DFT results

amorphous SiO₂ bearing 4.1 OH groups per square nanometer, C atom (in C6H6N; bonded to 2 C and N) of the adsorbed product of the step OH* + aniline → NHPh* + H2O, coverage 0.69 per nm² by r2SCAN+rVV10 (remark: one small patch, and a learned potential made the glass; the surface is metastable, as it has a lower form; the product may have lower forms) → C–C bond length 1.40 angstrom, C–N bond length 1.40 angstrom, vertical distance above the highest heavy atom of the adsorbate-free surface 0.1 angstrom